{"compound": "C3Mo2W", "space_group": "P-62m, #189", "method": "DFT (r2SCAN)", "formation energy [eV per atom]": -0.16}
{"compound": "Cr2La3N6", "space_group": "I4/mmm, #139", "method": "DFT-PBEsol", "V/N [Å3/atom]": 13.0}
{"compound": "Ba2C3", "space_group": "C2/m, #12", "method": "AFQMC on cohesion (with the RPA's size correction)", "atomisation energy per atom calculated with AFQMC [eV per atom]": 5.34, "correlation fraction of the cohesive energy (E_coh^corr/E_coh) [%]": 35}
{"compound": "NSe4SrV3", "space_group": "C2/m, #12", "method": "r²SCAN+rVV10", "V/N [Å3/atom]": 20.1}
{"compound": "Fe4GeO8", "space_group": "P6_3mc, #186", "method": "DFT (r2SCAN)", "shear modulus G [GPa]": 70, "Young's modulus E [GPa]": 184}
{"compound": "Al2Ga5Mn9", "space_group": "P4/mmm, #123", "method": "DFT (r2SCAN)", "calculated density [g/cm3]": 6.65, "energy relative to competing phases [meV per atom]": 9, "E_coh [eV per atom]": 3.39, "total DOS at the Fermi energy [per eV per atom]": 0.49}
{"compound": "Nb4Si3", "space_group": "I4/mcm, #140", "method": "DFT (r2SCAN)", "calculated density [g/cm3]": 6.83, "energy relative to competing phases [meV per atom]": 43, "E_coh [eV per atom]": 6.33, "total DOS at the Fermi energy [per eV per atom]": 0.43}
{"compound": "C3In5", "space_group": "Pma2, #28", "method": "DFT (r2SCAN)", "calculated density [g/cm3]": 6.25, "E_coh [eV per atom]": 4.34, "total DOS at the Fermi energy [per eV per atom]": 0.28}
{"compound": "AsMn2Te", "space_group": "P-6m2, #187", "method": "DFT (r2SCAN)", "shear modulus G [GPa]": 22, "Young's modulus E [GPa]": 59}
{"compound": "LaMn3O12V4", "space_group": "Im-3, #204", "method": "r²SCAN+U", "magnetization M [μ_B/atom]": 1.00}
{"compound": "Sc2NiCu", "space_group": "Amm2", "method": "DFT (r2SCAN)", "formation energy [eV per atom]": -0.34}
{"compound": "CoNiTe3", "space_group": "Cmc2_1, #36", "method": "r²SCAN+rVV10", "formation energy [eV per atom]": -0.19}
{"compound": "O4Zn2Zr", "space_group": "Pca2_1, #29", "method": "DFT (r2SCAN)", "magnetization M [μ_B/atom]": 0.00}
{"compound": "RhVS3", "space_group": "P3m1", "method": "r²SCAN+rVV10", "formation energy [eV per atom]": -0.81}
{"compound": "Hf3N6W", "space_group": "Ibca, #73", "method": "DFT (r2SCAN)", "magnetization M [μ_B/atom]": 0.00}
{"compound": "CuIrTi6", "space_group": "C2/m, #12", "method": "DFT (r2SCAN)", "formation energy [eV per atom]": -0.31}